* low-cristobalite SiO2 (101) facet terminated by single silanols at 4.9/nm², C atom (in C3H7Cl3MoO; bonded to H, O and 2 C) of the adsorbed product of the step O-MoCl4* + iPrOH → O-MoCl3(OiPr)* + HCl (earlier: MoCl5 binds at O-H and loses Cl as HCl), 0.61 nm⁻² coverage: r2SCAN ΔSCF on r2SCAN+rVV10 geometries (remark: not checked against measurements; the product may have lower forms) core-level C 1s binding-energy shift (relative to C bonded to H, O and 2 C in gaseous iPrOH) 0.14 eV, initial-state part of the C 1s shift (relative to C bonded to H, O and 2 C in gaseous iPrOH) 1.29 eV, final-state (screening) part of the C 1s shift (relative to C bonded to H, O and 2 C in gaseous iPrOH) -1.15 eV